Simulation summary

## BaO3Ti [C2/c], (010) face, 10.8-Å-thick slab
HSE06 results
specific surface energy: 0.54 J/m2

## La3Ti2N6 [I4/mmm], (101) surface, 3.9 Å film
HSE06 results
remark: doubtful: it includes the strain energy of another functional's geometry
specific surface energy: 1.12 J/m2

## Si2VZr2 [P4/mbm], (100) face, 6.6-Å-thick slab
r²SCAN results
specific surface energy: 2.23 J/m2

## GeMoZr [Pnma], (001) face, 8.3-Å-thick slab
r²SCAN results
specific surface energy: 2.30 J/m2

## CoMgRuSi [F-43m], (110) face, 10.3-Å-thick slab
PET-OMat-S (machine-learned potential) results
specific surface energy: 1.52 J/m2

## TiTaWAl [P4mm], (110) surface, 6.9 Å film
r²SCAN results
specific surface energy: 2.49 J/m2

## BRh6Sc2 [Fm-3m], (111) face, 9.1-Å-thick slab
MACE-MPA-0 (machine-learned potential) results
specific surface energy: 1.99 J/m2

## Co2GaTa [Fm-3m], (110) face, 8.3-Å-thick slab
PET-OMat-S (machine-learned potential) results
specific surface energy: 1.91 J/m2

## IO6PbSc [P312], (11-20) face, 10.7-Å-thick slab
PBEsol results
specific surface energy: 0.99 J/m2

## CrMo4W4 [Fmmm], (110) face, 8.0-Å-thick slab
r²SCAN results
specific surface energy: 3.55 J/m2

## HfNb5Ta4 [P4/mmm], (101) face, 12.9-Å-thick slab
PET-OMAD-S (machine-learned potential) results
specific surface energy: 2.38 J/m2

## In4PAsSb2 [P3m1], (11-20) surface, 8.8 Å film
PBEsol results
specific surface energy: 0.38 J/m2

## La8AuZn2 [C2/m], (110) surface, 10.0 Å film
r²SCAN+D3(BJ) results
specific surface energy: 1.06 J/m2

## Hf2NbGe [P4/mmm], (110) surface, 9.8 Å film
MACE-MPA-0 (machine-learned potential) results
specific surface energy: 1.65 J/m2

## B4ScV [P6/mmm], (11-20) face, 6.0-Å-thick slab
PET-OMAD-S (machine-learned potential) results
specific surface energy: 3.29 J/m2

## NbRbS3 [Cmc2_1], (010) face, 12.2-Å-thick slab
PBEsol results
specific surface energy: 0.13 J/m2

## MoPd3 [R-3m], (10-10) surface, 7.9 Å film
HISS results
remark: doubtful: it includes the strain energy of another functional's geometry
specific surface energy: 1.92 J/m2

## PPt3Y [I4mm], (100) face, 4.0-Å-thick slab
PET-OMAD-S (machine-learned potential) results
specific surface energy: 1.42 J/m2

## AcOH [R-3m], (10-10) surface, 3.6 Å film
r²SCAN results
remark: doubtful: it includes the strain energy of another functional's geometry
specific surface energy: 0.95 J/m2

## Ba4ClSbTe2 [I4/mmm], (100) face, 3.4-Å-thick slab
N12 results
remark: doubtful: it includes the strain energy of another functional's geometry
specific surface energy: 0.30 J/m2

## CaGa2GePd [I4mm], (100) face, 6.2-Å-thick slab
vdW-DF3-opt1 results
specific surface energy: 1.07 J/m2

## Ge2HfO6Ti [R3m], (11-20) face, 11.2-Å-thick slab
PBEsol results
specific surface energy: 0.75 J/m2

## CeCoSb2 [P4/nmm], (100) face, 4.3-Å-thick slab
PBEsol results
specific surface energy: 0.86 J/m2

## Ga2InTe4 [I-42m], (101) face, 16.3-Å-thick slab
r²SCAN results
specific surface energy: 0.24 J/m2

## CsRhSe2 [P-3m1], (11-20) face, 9.7-Å-thick slab
SevenNet-0 (machine-learned potential) results
specific surface energy: 0.15 J/m2

## Pd3PtW2 [Pmm2], (110) face, 6.8-Å-thick slab
EAM (force field) results
specific surface energy: 1.80 J/m2

## RbLiSnCl6 [P312], (11-20) surface, 6.5 Å film
PBEsol+D3(BJ) results
remark: doubtful: it includes the strain energy of another functional's geometry
specific surface energy: 0.26 J/m2

## Co3Ta [I4/mmm], (100) face, 3.6-Å-thick slab
EAM (force field) results
specific surface energy: 2.26 J/m2

## AsNb3P2 [Fdd2], (100) face, 3.6-Å-thick slab
r²SCAN results
remark: doubtful: it includes the strain energy of another functional's geometry
specific surface energy: 2.01 J/m2

## Au4Cu5Pt [P4/mmm], (101) face, 11.0-Å-thick slab
SCAN+rVV10 results
remark: doubtful: it includes the strain energy of another functional's geometry
specific surface energy: 1.78 J/m2

## BaMgAg [Pnma], (001) surface, 9.0 Å film
HSE12s results
remark: doubtful: it includes the strain energy of another functional's geometry
specific surface energy: 0.50 J/m2

## Sc3Ru2Ni [P4/mmm], (110) surface, 6.7 Å film
vdW-DF-cx results
remark: doubtful: it includes the strain energy of another functional's geometry
specific surface energy: 2.20 J/m2